wurtzite AlN (space group P63mc), Si on Al's site next to a vacancy of N, charge -3, spin 1/2, about Cs symmetry, nucleus: N with 3 Al at 1.80 to 1.82 Å, 2.66 Å from the atom with the most spin, mean of 2 alike by PBEsol on HSE06 geometries (remark: the sign means little, as η is near 1) -> quadrupole coupling eQVzz/h of ¹⁴N 0.19 MHz